DFT results

## cubic MgPb3Se4 (Pm-3m)
SCAN results
remark: doubtful: the cell and its end members may not have kept one structure
energy of mixing from PbSe and MgSe in the Fm-3m structure: 92.44 meV/atom

## tetragonal MgPbSe2 (P4/mmm)
revPBE results
remark: doubtful: it includes the strain energy of another functional's geometry
energy of mixing from PbSe and MgSe in the Fm-3m structure: 130.4 meV/atom